First-principles data

HSE06 hybrid DFT predicts that Zr2IBr3 (Pm) has a calculated band-gap energy of 0.37 eV.
r2SCAN meta-GGA gives K9V2P4F5 (I4mm) a calculated band-gap energy of 0.07 eV.
r2SCAN+rVV10 gives TlAlSi2S6 (P1) a calculated band-gap energy of 3.55 eV.
DFT (PBE) predicts that PbCl4 (P-6m2) has a calculated band-gap energy of 1.97 eV.
HSE06 hybrid DFT gives KBS2O8 (I-4) a calculated band-gap energy of 8.15 eV.
G0W0 with spin-orbit coupling gives SrAlPO (P6_3mc) a calculated band-gap energy of 3.74 eV.
HSE06 hybrid DFT gives Cs2SnS2 (C2/m) a calculated band-gap energy of 2.50 eV.
HSE06 hybrid DFT predicts that BiHf2TaO8 (P1) has a calculated band-gap energy of 4.16 eV.
DFT (PBE) predicts that YHfNbO6 (P312) has a calculated band-gap energy of 3.61 eV.
r2SCAN+U+rVV10 predicts that Pd3Mo2Cl12 (P2/m) has a calculated band-gap energy of 0.40 eV.
HSE06 hybrid DFT gives Cs3BAsP (Cc) a calculated band-gap energy of 2.26 eV.
HSE06 hybrid DFT predicts that AlPO4 (aluminum orthophosphate) (I-4) has a calculated band-gap energy of 7.66 eV. As measured, AlPO4 (phase not stated) has an optical gap of 8.1 eV.
r2SCAN meta-GGA predicts that PrNiTeO6 (Pna2_1) (remark: 4f levels left out) has a calculated band-gap energy of 0.41 eV.
HSE06 hybrid DFT gives scheelite-type lithium holmium tetrafluoride (remark: 4f levels left out) a calculated band-gap energy of 10.21 eV.
r2SCAN+rVV10 predicts that Ca4SbPO (I4mm) has a calculated band-gap energy of 1.48 eV.
r2SCAN+rVV10 gives LiOH (lithium hydroxide) (Cc) a calculated band-gap energy of 5.31 eV.
HSE06 hybrid DFT gives wurtz-stannite Ag2HgGeS4 a calculated band-gap energy of 1.35 eV.
HSE06 hybrid DFT gives ScPaF8 (P-42c) a calculated band-gap energy of 6.19 eV.
r2SCANh gives La2BiH3 (C2/m) a calculated band-gap energy of 1.15 eV.
r2SCAN meta-GGA predicts that ZrNb2B2 (Pmmn) (no spin) has a calculated band-gap energy of 0.00 eV.
r2SCAN meta-GGA predicts that Ba2CrNpO6 (P4/mmm) has a calculated band-gap energy of 0.66 eV.
HSE06 hybrid DFT gives LuZnAsO (P4/nmm) a calculated band-gap energy of 1.67 eV.
HSE06 hybrid DFT predicts that SrCu2GeSe4 (Ama2) has a calculated band-gap energy of 1.70 eV.
HSE06 hybrid DFT gives RbHBrF (Ima2) a calculated band-gap energy of 5.54 eV.
HSE06 hybrid DFT gives Na2BeO2 (sodium beryllate) (Ibam) a calculated band-gap energy of 5.51 eV.
HSE06 hybrid DFT gives HfAsTe (Immm) a calculated band-gap energy of 0.00 eV.
HSE06 hybrid DFT gives Cs2SnSe3 (C2/m) a calculated band-gap energy of 2.80 eV.
HSE06 hybrid DFT predicts that Ca2SiS4 (calcium thiosilicate) (Pnma) has a calculated band-gap energy of 4.26 eV.
DFT (PBE) predicts that MoBe3 (R-3m) has a calculated band-gap energy of 0.00 eV.
HSE06 hybrid DFT predicts that SrCa2(O2)3 (P-62m) has a calculated band-gap energy of 5.00 eV.
HSE06 hybrid DFT predicts that Hg2O (mercurous oxide) (P6_122) has a calculated band-gap energy of 0.46 eV.
HSE06 hybrid DFT gives double perovskite Cs2BiInCl6 a calculated band-gap energy of 1.29 eV.